{"formula": "O at the Σ3 (111)[1-10] symmetric tilt grain boundary in bcc Mo", "case": "most stable site, one solute atom per 0.69 nm²", "xc": "r2SCAN", "closest O-Mo separation at the solute atom [Å]": 2.12, "Bader charge of solute O [e]": -1.25, "V_Vor(O solute) [Å^3]": 11.0}